Calculated properties

Crystal & Space group & Case & Functional & Remark & Result \\
\hline
InPtZr & F-43m, cubic & neutral missing Pt atom, 24-atom supercell, elemental reference states & PET-MAD-S 1.6 (machine-learned potential) & - & energy of formation 3.65 eV \\
Mg$_6$Pd$_2$Zn(11-20) slab & P-3m1, trigonal & 9.2 Å thick film & r2SCAN & doubtful & density of states within about 0.2 eV of the Fermi energy 0.355 states/eV per atom \\
Al$_5$CoIr$_4$(110) slab & P4/mmm, tetragonal & 6.3 Å thick film & HSE12s & doubtful: it includes the strain energy of another functional's geometry & surface energy per unit area 2.24 J m-2 \\
Au$_3$Cu$_3$Ga & P6$_3$/m, hexagonal & - & PBEsol & - & atomic volume 14.4 Å³ per atom \\
AuCl$_3$Fr & I4/mmm, tetragonal & substitutional Te impurity at the Cl site (site 1 of 2), sublattice concentration 1/24 & PBEsol & doubtful & substitution energy E$_{sub}$ 2.50 eV \\
Hg$_3$Pd$_4$Ta$_2$ & C2/m, monoclinic & - & PBEsol & - & atomic volume 16.7 Å³ per atom \\
FeScZr$_2$ & - & slab model of the (001) surface, ~8 Å thick, indexed on the ordered crystal's axes, outermost Fe replaced by Mn & HSE06 & - & density of states within about 0.2 eV of the Fermi energy 0.846 states/eV per atom \\
MoSi$_2$Zr$_2$ & P4/mbm, tetragonal & - & HSE06 & - & highest Γ-point phonon frequency of the simulation cell 453.3 1/cm \\
CuIrS$_2$(100) slab & C2/m, monoclinic & 11.7 Å thick film & HLE16 & - & conduction band minimum below the vacuum level 3.84 eV \\
MoV$_2$ & - & slab model of the (110) surface, with a thickness of about 11 Å & r2SCAN & - & density of states within about 0.2 eV of the Fermi energy 0.996 states/eV per atom \\
V$_3$W & Fm-3m, cubic & - & r2SCAN & - & atomic volume 13.9 Å³ per atom \\
Ba$_2$O$_7$Ta$_2$(110) slab & C2/m, monoclinic & 12.4 Å thick film & r2SCAN & - & valence band maximum below the vacuum level 6.30 eV \\
Nb$_3$Ni$_2$ & I4/mmm, tetragonal & neutral antisite Ni on the Nb sublattice (14-fold site), 25-atom host supercell, Nb-rich regime & AM05 & doubtful: it includes the strain energy of another functional's geometry & energy of formation 0.52 eV \\
Ga$_6$InP$_7$ & R3m, rhombohedral & substitutional Zn impurity at the Ga site (site 1 of 6), sublattice concentration 1/18 & PBEsol & doubtful: it relaxed to a cell whose proportions differ from the given one's by over 8% & calculated width of the largest electronic gap close to E$_F$ 0.880 eV; calculated HOMO-LUMO gap 0.000 eV \\
HgSb$_2$ & P-3m1, trigonal & - & PBEsol & - & density of states within about 0.4 eV of the Fermi energy 0.411 states/eV per atom \\
Ta5Mo & C2/m & - & HSE12 & - & density of states within about 0.2 eV of the Fermi energy 0.825 states/eV per atom \\